When Mo2WZrSe2Te6 (Pm) is calculated with GGA-PBEsol (remark: doubtful: it includes the strain energy of another functional's geometry), the WMoSeTe3–ZrMoSeTe3 mixing energy (Pm endmembers as reference) is 25.08 meV/atom.